First-principles data

1. PtSe2 (space group Cmcm): r2SCAN (remark: metallic, and in good metals electrons carry most of the heat) B/G 1.84, longitudinal acoustic velocity 3.66 km s⁻¹, shear wave velocity 2.06 km s⁻¹, average sound speed v_avg 2.29 km s⁻¹, Debye temperature θ_D 250 K, glass limit of κ_lat 0.58 W/mK
2. Ag1 Au2 Ca1 Zn4 (space group R-3m, rhombohedral): r2SCAN NN Au–Zn separation 2.55 Å, NN Ag–Zn separation 2.60 Å, NN Ca–Zn separation 3.13 Å
3. Bi2 Ca1 Cd1 K2 (space group Ibam, orthorhombic): r²SCAN shifted to the HSE06 gap + SOC refractive index along the a axis at 589 nm 3.22, refractive index n along [010] at λ = 589 nm 3.19, n (E ∥ c, λ = 589 nm) 3.16
4. Ca1 Cu5 P2 (space group Immm, orthorhombic): r2SCAN ε″ (interband, 0.5 eV) 29, ε″ (interband, 0.75 eV) 24, ε″ (interband, 1 eV) 19, ε″ (interband, 1.25 eV) 12, ε″ (interband, 1.5 eV) 7.8, ε″ (interband, 2 eV) 6.1
5. Rb4AuHBr2 (space group P2/m): r²SCAN+rVV10 number of electrons in occupied 4p states per Br atom 5.8, occupied Br 4p band centre relative to the VBM -2.09 eV
6. LaCrO3 (space group R-3c): r²SCAN+U number of electrons in occupied 2p states per O atom 4.9, occupied O 2p band centre relative to the VBM -3.21 eV
7. W2MoTe2S4 (space group P3m1): r²SCAN+rVV10 shifted to the HSE06 gap refractive index at 589 nm (E ⊥ c) 4.76, n (E ∥ c, λ = 589 nm) 3.36
8. rutile-type PdF2 (space group P42/mnm): HSE06 calculated minimum direct band gap 3.23 eV